| Compound | Theory | Calculated band gap [eV] | experiment |
|---|---|---|---|
| zinc telluride | DFT-LDA | 1.17 | band gap = 2.26 eV (bulk) |